First-principles data

We ran HSE06+D3(BJ) on TaPtSe<sub>4</sub> (No. 15) and found that its calculated energy gap is 0.00 eV.
We ran PBEsol on PbCdS<sub>2</sub> (No. 156) (at 2 gigapascals) and found that its calculated energy gap is 0.95 eV.